DFT results

formula, case, functional, remark, "change in transition-state energy from the clean surface, with both energies relative to the gas [eV]"
the reaction Ru(C2H5)Cp(CO)2* + O* → Ru(C2H5)Cp(CO)* + CO2* on Ru(0001) precovered with 7.5 O per nm², 1.59 nm² cell, optB88-vdW//rev-vdW-DF2, "the same calculation in rev-vdW-DF2 missed its lab check on clean surfaces' barriers; the clean surface's value is doubtful; the barrier may be too low, as DFT didn't follow the whole path; the clean surface's cell may differ in width", 1.70
the reaction MoI2* → MoI* + I* on Mo(110) precovered with 10.7 N per nm², 1.12 nm² cell, rev-vdW-DF2, "this method missed its lab check on clean surfaces' barriers; the layer has a lower arrangement that the search missed; the barrier may be too high, as the path starts above the reactants' lowest state; the layer rearranges into a higher form than its reference, and a lower one may exist", 1.71
reaction Ir(MeCp)(chd)* → Ir(cyclo[C(CH2)CHCHCHCH])(chd)* + H* on Ir(111) precovered with 7.4 O per nm², "1.61 nm² cell, chd: 1,3-cyclohexadiene", r2SCAN+rVV10//rev-vdW-DF2, "the same calculation in rev-vdW-DF2 missed its lab check on clean surfaces' barriers; the barrier may be too high, as the path starts above the reactants' lowest state", 0.60
reaction Rh(cod)(Cp)* → Rh(cyclo[CH2CH2CHCHCH2CHCHCH])(Cp)* + H* on Rh(111) precovered with 3.8 NH per nm², "1.57 nm² cell, cod: 1,5-cyclooctadiene", RPBE//rev-vdW-DF2, it binds differently on the clean surface, 0.34
the reaction Cu(hfac)(vtms)* → Cu(hfac)* + vtms* on Al-terminated θ-CuAl2(001) precovered with 15.9 Al per nm², "1.83 nm² cell, hfac: hexafluoroacetylacetonate, vtms: vinyltrimethylsilane, SiC5H12", rev-vdW-DF2, "this method missed its lab check on clean surfaces' barriers; the surface itself rearranges; only an estimate, as no saddle converged; the clean surface's value is doubtful; further bonds break past the saddle; it binds differently on the clean surface", -0.26
the reaction Ni(iPr-amd)2* → Ni(CH3CH(CH2)NC(CH3)NCH(CH3)CH3)(iPr-amd)* + H* on Al/Ni-terminated NiAl(110) precovered with 2.4 CH3 per nm², "1.64 nm² cell, iPr-amd: N,N'-diisopropylacetamidinate", optB88-vdW//rev-vdW-DF2, the same calculation in rev-vdW-DF2 missed its lab check on clean surfaces' barriers; the clean surface was searched harder than the layer; it binds differently on the clean surface, 0.68
the reaction MoF* → Mo* + F* on Si-terminated tetragonal MoSi2(112) precovered with 12.1 F per nm², 1.24 nm² cell, RPBE//rev-vdW-DF2, "the barrier may be too high, as the path starts above the reactants' lowest state; the surface itself rearranges; the layer rearranges into a higher form than its reference, and a lower one may exist; may include a further rebuilding of the surface", 3.58
reaction Si2Cl6* → 2 SiCl3* on Ni/Si-terminated NiSi(111) precovered with 2.6 Si per nm², cell cross-section 1.16 nm^2, RPBE//rev-vdW-DF2, "only an estimate, as no saddle converged; the clean surface's value is doubtful; it binds differently on the clean surface", 0.40